{"formula": "tetragonal intermetallic Sc2ZrFe6", "sg": "I4_1/amd", "xc": "r²SCAN", "E_form [eV per atom]": -0.20}